First-principles data

Calculations on rhombohedral Li2IrOsO6 (R-3, #148) (-3% (0001) biaxial strain, out-of-plane dimension fixed) with DFT (PBE) yield a density of electronic states g(E) within roughly 0.2 eV on either side of the Fermi level of 0.421 states/eV per atom, an E(ε) − E(0) of 22.43 meV/atom and a mean in-plane stress σ∥ (positive = tensile) of -11.97 GPa.